formula  system  method  remark  Arrhenius activation energy of the reaction from the adsorbed state (250 °C) [eV]  log10 of the rate constant of the reaction from the adsorbed state in s⁻¹ (250 °C)  log10 of the reverse rate constant in s⁻¹ (250 °C)  log10 of the forward rate per site in s⁻¹, ignoring the reverse reaction (250 °C)
amorphous SiO2 with 4.1 Si-CH3 per nm²  reaction HfCp(NMe2)3 → Hf(C5H5)(NMe2)2* + NMe2* (opening one of the surface's Si-O bonds; HfCp(NMe2)3 = (cyclopentadienyl)tris(dimethylamido)hafnium), 1.45 nm² cell, gas at 10 Pa  transition-state theory on optB88-vdW//r²SCAN+rVV10  r2SCAN+rVV10 missed its lab check on sticking probabilities; an unconfirmed saddle; may include the release of crowding strain; one patch of a glass that a learned potential made; the slab may have a lower form; with estimated vibrations  1.20  0.4  5.3  -5.1